First-principles data

| formula | space group | system | theory | remark | result |
|---|---|---|---|---|---|
| zinc-blende Si₀.₅Ge₀.₅ | - | Cu_Si, an ordered alloy, charge 0, spin 1/2, about Cs symmetry, nucleus: Ge with 4 Si at 2.40 to 2.41 Å, 3.95 Å from the atom with the most spin | r2SCAN on HSE06 geometries | not the lowest state that a search found; not HSE06's ground state; probably depends on the cell's size; a mean over unlike nuclei or directions; sensitive to the k-mesh | Voronoi spin population of the atom 0.029 electrons |
| Si | - | Ta_Si, charge 0, spin 1/2, about D2d symmetry, nucleus: Si with 4 Si at 2.35 to 2.36 Å, 7.71 Å from the atom with the most spin, mean of 8 alike | r2SCAN on HSE06 geometries | - | Voronoi spin population of the atom 0.001 electrons |
| 4H-SiC | - | nearest-neighbor Si_C–V_C pair, 4H polytype, charge -1, spin 1/2, on the quasi-cubic site of C and the quasi-cubic site of C, about C1 symmetry, nucleus: C with 4 Si at 1.86 to 1.92 Å, 4.77 Å from the atom with the most spin | r2SCAN on HSE06 geometries | - | Voronoi spin population of the atom 0.028 electrons |
| alpha-quartz SiO₂ | P3₂21 | Cᵢ, charge +1, spin 1/2, about C1 symmetry, nucleus: Si with 3 O at 1.58 to 1.59 Å and 1 C at 2.00 Å, 2.64 Å from the atom with the most spin | PBEsol on HSE06 geometries | a lower, rearranged state exists | Voronoi spin population of the atom 0.093 electrons |
| ordered Hf₀.₅Zr₀.₅O₂ | Pc | Ga_Hf, polar orthorhombic phase, Hf and Zr in alternate (001) planes, charge -2, spin 1/2, about C1 symmetry, nucleus: Hf with 7 O at 2.01 to 2.28 Å, 3.57 Å from the atom with the most spin | PBEsol on HSE06 geometries | this charge is never the stable one | Voronoi spin population of the atom 0.013 electrons |
| monoclinic HfO₂ | P2₁/c | nearest-neighbor Fᵢ–Hᵢ pair, charge +1, spin 1/2, about C1 symmetry, nucleus: F with 2 O at 2.12 to 2.29 Å and 3 Hf at 2.22 to 2.48 Å, part of the defect, 2.12 Å from the atom with the most spin | PBEsol on HSE06 geometries | - | Voronoi spin population of the atom 0.091 electrons |
| beta-Si₃N₄ | P6₃/m | nearest-neighbor Ti_Si–Hᵢ pair, charge -2, spin 1/2, about Cs symmetry, nucleus: Ti with 1 H at 1.78 Å and 4 N at 1.93 to 2.07 Å, part of the defect and with the most spin | HSE06 | - | Voronoi spin population of the atom 0.838 electrons; local s-channel spin population (PAW-sphere projection) 0.006 electrons; atomic p spin population ρ_p (PAW sphere) 0.006 electrons; atomic d spin population ρ_d (PAW sphere) 0.807 electrons |
| cubic Y₂O₃ | - | V_Y, charge +2, spin 3/2, on the Y site with 6 O at a mean 2.28 Å, about C2 symmetry, nucleus: Y with 6 O at 2.18 to 2.62 Å, 4.75 Å from the atom with the most spin, mean of 2 alike | PBEsol on HSE06 geometries | the state is in doubt; the ground state is unsure | Voronoi spin population of the atom 0.000 electrons |
| zinc-blende GaP | F-43m | vacancy of Ga, charge 0, spin 3/2, about Td symmetry, nucleus: Ga with 4 P at 2.36 Å, 7.16 Å from the atom with the most spin, mean of 4 alike | r2SCAN on HSE06 geometries | - | Voronoi spin population of the atom 0.000 electrons |
| GaN | - | nearest-neighbor Fe_Ga–V_Ga pair, charge -3, spin 5/2, about C1 symmetry, nucleus: Fe with 4 N at 1.83 to 2.03 Å, part of the defect and with the most spin | HSE06 | - | Voronoi spin population of the atom 4.066 electrons; local s-channel spin population (PAW-sphere projection) 0.022 electrons; atomic p spin population ρ_p (PAW sphere) 0.085 electrons; atomic d spin population ρ_d (PAW sphere) 3.867 electrons |
| cubic diamond (C) | - | Cᵢ, charge +1, spin 1/2, about D2 symmetry, nucleus: C with 4 C at 1.49 to 1.55 Å, 2.23 Å from the atom with the most spin, mean of 4 alike | r2SCAN on HSE06 geometries | - | Voronoi spin population of the atom 0.032 electrons |
| beta-Ga₂O₃ | C2/m | nearest-neighbor Oᵢ–Oᵢ pair, charge -1, spin 1/2, about Ci symmetry, nucleus: Ga with 5 O at 1.84 to 1.98 Å, 1.97 Å from the atom with the most spin, mean of 2 alike | HSE06 | this charge is never the stable one | Voronoi spin population of the atom -0.004 electrons; local s-channel spin population (PAW-sphere projection) -0.002 electrons; atomic p spin population ρ_p (PAW sphere) -0.004 electrons |
| sinoite (Si₂N₂O) | - | nearest-neighbor N_O–Hᵢ pair, charge -1, spin 1/2, about Cs symmetry, nucleus: Si with 1 O at 1.63 Å and 3 N at 1.71 to 1.73 Å, 3.02 Å from the atom with the most spin, mean of 2 alike | PBEsol on HSE06 geometries | this charge is never the stable one | Voronoi spin population of the atom 0.017 electrons |
| alpha-Al₂O₃ | - | Feᵢ, charge +3, spin 1/2, about Ci symmetry, nucleus: Fe with 6 O at 1.88 to 1.89 Å and 2 Al at 2.27 Å, part of the defect and with the most spin | PBEsol on HSE06 geometries | - | Voronoi spin population of the atom 0.891 electrons |
| bixbyite In2O3 | Ia-3 | interstitial N, charge 0, spin 1/2, about C1 symmetry, nucleus: In with 5 O at 2.11 to 2.21 Å and 1 N at 2.40 Å, 2.4 Å from the atom with the most spin | DD-PBE0 on HSE06 geometries | - | Voronoi spin population of the atom 0.028 electrons |